* lanthanum borate (Pnma), pressure: 3 GPa: GGA-PBEsol first-shell B bond distance (max.) 1.375 Å, ΔV/V$_{0}$ -2.622 %
* SiGa (I$\bar{4}$m2): PW91 V/N 18 Å3/atom
* Mg$_{3}$SeTe$_{2}$ (P3m1), +0.5% isotropic strain within the (0001) plane: GGA-PBEsol V/N 31 Å3/atom
* fluorite-type SiO2 (Fm-3m): non-SCC DFTB (tight binding) E − E(P3221) 1596 meV per atom
* silicon carbide (P3m1), under uniaxial strain of +3% in the [0001] direction: r²SCAN conduction-band effective mass 0.35 mₑ; vs experiment: unstrained SiC (alpha, wurtzite, P63mc): electron mass 0.6 m_e (300 K)
* PbTiO3 (Pm-3m), on the lattice of PbZrO3: GGA-PBE mean NN distance 2.267 Å, average nearest-neighbor distance at the 6-coordinate Ti site 2.094 Å
* CsGeI$_{2}$Br (Pmmm): GGA-PBE computed smallest direct gap 1.885 eV
* Ti2HfO5 (Cm), -2.4% biaxial strain in the (001) plane: GFN1-xTB (tight binding) (remark: doubtful: it relaxed to a cell whose proportions differ from the given one's by over 8%) V/N 11 Å3/atom
* ordered Sc$_{0.5}$Al$_{0.5}$N (R$\bar{3}$m): GGA-PBEsol ε$_{s}$ 31
* HfZrO4 (P-4m2), -1.5% uniaxial strain along [001]: GGA-PBE a-axis length 3.614 Å, lattice parameter c 5.168 Å, density 8.211 g/cc, mean NN distance 2.083 Å, minimum first-shell coordination distance d$_{min}$ of Zr 2.084 Å, first-shell Zr bond distance (max.) 2.084 Å
* V2TaMoP4 (P-6m2), -2% (0001) biaxial strain: revPBE N(E) within ~0.4 eV of E$_{F}$ 0.388 states/eV per atom
* RuCoNiSi$_{6}$ (P3m1): GGA-PBEsol N(E) within ~0.2 eV of E$_{F}$ 0.359 states/eV per atom
* Ga$_{3}$NPAs (P3m1): GGA-PBE a-axis length 3.743 Å, lattice parameter c 9.233 Å, density 4.879 g/cc, mean NN distance 2.207 Å, minimum first-shell coordination distance d$_{min}$ of N 1.974 Å, first-shell N bond distance (max.) 2.224 Å
* CdCuZnTe$_{3}$ (Imm2), under uniaxial strain of +1% in the [010] direction: GGA-PBE N(E) within ~0.2 eV of E$_{F}$ 0.509 states/eV per atom
* AgSnF$_{6}$ (P$\bar{1}$), +1.5% isotropic strain within the (001) plane: GGA-PBEsol N(E) within ~0.2 eV of E$_{F}$ 0.735 states/eV per atom, strain energy 1.057 meV per atom, mean biaxial stress (tension positive) 0.582 GPa
* VReS2Te2 (P-6m2): r2SCAN+rVV10 N(E) within ~0.2 eV of E$_{F}$ 0.545 states/eV per atom